First-principles data

[vdW-DF-C09] LuNbSe6 in No. 6 (remark: doubtful: it includes the strain energy of another functional's geometry): formation energy = -0.90 eV/atom
[SevenNet-0 (machine-learned potential)] ordered Mg0.75Cd0.25F2 in No. 10, point defect Vac_F[0] (site 3 of 4), 24-atom cell, from the pure elements: formation energy = 3.98 eV